{"formula": "single oxygen vacancy near the interface between (100)-oriented orthorhombic HfO₂ and the amorphous SiO₂ beneath it", "case": "0.7 Å into the orthorhombic HfO2 from interface 1", "xc": "TASK", "remark": "one site in one model; shallow levels aren't counted; a lower state of another sort isn't counted", "q_stable at EF = E_VBM of orthorhombic HfO₂ [e]": 2, "q_stable at EF = E_CBM of orthorhombic HfO₂ [e]": 0.00}
{"formula": "clean β-Si₃N₄(0001) slab", "case": "C atom (bonded to H, N and 2 C; one of 2 alike) of intact adsorbed SiH3(NiPr2), coverage 0.67 per nm²", "xc": "r2SCAN ΔSCF on r2SCAN+rVV10 geometries", "remark": "not checked against measurements; the surface is metastable, as it has a lower form; at best metastable, as a reacted form is lower", "core-level C 1s binding-energy shift (relative to C bonded to H, N and 2 C in gaseous SiH3(NiPr2)) [eV]": 0.87, "initial-state part of the C 1s shift (relative to C bonded to H, N and 2 C in gaseous SiH3(NiPr2)) [eV]": 2.06, "final-state (screening) part of the C 1s shift (relative to C bonded to H, N and 2 C in gaseous SiH3(NiPr2)) [eV]": -1.19}
{"formula": "gaseous MoCl5(hmds)", "case": "name: (bis(trimethylsilyl)amido)pentachloromolybdenum", "xc": "binary-encounter-Bethe (BEB) theory on Hartree-Fock orbitals with an ωB97M-V threshold", "remark": "not checked against measurements", "maximum of the total ionization cross section σ_ion(E) for electron collisions [Å²]": 43.5, "E(σ_max) for electron-impact ionization [eV]": 73}
{"formula": "monoclinic HfO₂(1̄11) with a hydroxylated surface: terminal OH 2.3 nm⁻², bridging OH 2.3 nm⁻², H₂O 2.3 nm⁻²", "case": "reaction O-H* + Ta(NMe2)5 → O-Ta(NMe2)4* + HNMe2 (first ligand exchange), 1.31 nm² cell", "xc": "ωB97M-V//r2SCAN+rVV10", "remark": "r2SCAN+rVV10 missed its lab check on barriers", "activation energy with respect to the adsorbed reactant [eV]": 0.11, "TS energy vs. separated reactants [eV]": -0.91, "reverse reaction barrier relative to the adsorbed product state [eV]": 0.57}
{"formula": "gas-phase ligand exchange Rh(C2H4)2(acac) + SiH3N(CH3)2 → Rh(N(CH3)2)(C2H4)2 + SiH3OC(CH3)(CHC(CH3)(O))", "case": "acac: acetylacetonate", "xc": "transition-state theory with Eckart tunneling on PW6B95-D3(BJ)//ωB97X-D3(BJ)", "remark": "not checked against measurements; in ωB97M-V at 300 °C it's limited by the products' separation, so only an upper bound", "log₁₀ of the rate coefficient in cm³ molecule⁻¹ s⁻¹ at 100 °C in the high-pressure limit": -29.6, "log₁₀ of the rate coefficient in cm³ molecule⁻¹ s⁻¹ at 200 °C in the high-pressure limit": -25.1, "log₁₀ of the rate coefficient in cm³ molecule⁻¹ s⁻¹ at 300 °C in the high-pressure limit": -22.6, "log₁₀ of the rate coefficient in cm³ molecule⁻¹ s⁻¹ at 400 °C in the high-pressure limit": -21.6}
{"formula": "hydroxylated wurtzite ZnO(101̄0) bearing terminal OH, bridging OH and H₂O at 3.0, 3.0 and 3.0 per nm² respectively", "case": "surface O atom (bonded to 2 H; accepting an H bond from O, donating an H bond to O, donating an H bond to S; 0.7 Å above the adsorbate-free surface's top heavy atom) beside reacted EtSH (split into C2H5S (on Zn) and H2O (with OH from the slab, with no bond to the surface)), coverage 0.75 per nm²", "xc": "r2SCAN ΔSCF on r2SCAN+rVV10 geometries", "remark": "its lab check passed, but had no case like this; other products may be lower", "EB(O 1s) (adsorbate-free surface E_vac = 0, calibrated to one experimental line) [eV]": 536.85, "ΔBE(O 1s) vs. the substrate peak [eV]": 1.90, "initial-state contribution to the O 1s core-level shift relative to the substrate peak [eV]": 0.02, "O 1s final-state shift vs. the substrate line [eV]": 1.88}
{"formula": "oxygen-doped Si₃Ge (P-4m2) containing 7.5×10²⁰ cm⁻³ of substitutional O_Ge (6.25% of that sublattice)", "case": "ordered alloy, periodic array of neutral dopants, at the undoped r2SCAN lattice, site symmetry mm2, no spin-orbit coupling", "xc": "LAK on r2SCAN geometries", "remark": "not checked against measurements", "impurity scattering potential for electrons (rms matrix element times cell volume) at q = 0.57 Å⁻¹ and 0.21 eV from the conduction band edge [eV Å³]": 8}
{"formula": "reactant complex of the gas-phase abstraction Mo((CH3)3CN)2Cl2 + SiCl3 → Mo((CH3)3CN)2Cl + SiCl4", "case": "doublet", "xc": "ωB97M-V//ωB97X-D3(BJ)", "remark": "not checked against measurements", "H_rel (298 K, separated reactants as zero) [kJ/mol]": -32.8}
{"formula": "amorphous InGaZnO_x (In/Ga/Zn molar ratio 2/1/2)", "case": "O atom (bonded to 3 In and 1 Zn at 1.96 to 2.50 Å), defect-free, quenched sample 7", "xc": "r2SCAN meta-GGA", "remark": "such values missed their lab check; a learned potential made the glass; the sign means little, as η is near 1", "¹⁷O quadrupolar coupling constant C_Q [MHz]": -1.20, "EFG asymmetry parameter η": 0.93}
{"formula": "SiC", "sg": "P6₃mc", "case": "nitrogen interstitial at an a-type edge dislocation threading along [0001], 4H polytype, Burgers vector 1/3⟨11-20⟩, line along [0001], glide plane (1-100), lowest core structure found, one defect per 10.1 Å of line", "xc": "r2SCAN meta-GGA", "remark": "this method missed its lab check in Si; the clean core has a lower form, which was corrected for; may not be converged with the cell's size; a better reconstructed core would probably bind less", "binding energy to the dislocation (positive = attractive) at a Fermi level 0.69 eV above the VBM [eV]": 7.10, "binding energy to the dislocation (positive = attractive) at a Fermi level 1.38 eV above the VBM [eV]": 7.10}
{"formula": "α-cristobalite SiO2(101) with 4.9 Si-H per nm²", "case": "C atom (in C5H9O2; bonded to 3 H and C; one of 2 alike) of reacted acetylacetone (enol) (turned into C5H9O2 (with H from the slab, on Si)), coverage 0.61 per nm²", "xc": "r2SCAN ΔSCF on r2SCAN+rVV10 geometries", "remark": "not checked against measurements; other products may be lower", "C 1s core-level shift relative to C bonded to 3 H and C in gas-phase Hacac, averaged over 2 such atoms [eV]": -1.02, "initial-state part of the C 1s shift (relative to C bonded to 3 H and C in gaseous Hacac, a mean over 2 such atoms) [eV]": -0.26, "final-state (screening) part of the C 1s shift (relative to C bonded to 3 H and C in gaseous Hacac, a mean over 2 such atoms) [eV]": -0.76}
{"formula": "amorphous gallium zinc oxide with an atomic Ga:Zn ratio of 1:5", "case": "O atom (neighbours Zn at 1.87 Å (which has 4 O), Zn at 1.89 Å (4 O), Zn at 1.90 Å (4 O)), defect-free, quenched sample 3, 1 eV broadening, energy scale calibrated to ZnO's measured peak", "xc": "LAK with a full core hole on r2SCAN geometries", "remark": "not checked against measurements; a learned potential made the glass", "σ_peak (O K-edge absorption, 1st of 3 peaks) [Mb]": 1.00, "O K-edge XAS peak cross-section (peak 2 of 3) [Mb]": 0.43, "σ_peak (O K-edge XAS, peak 3 of 3) [Mb]": 0.47}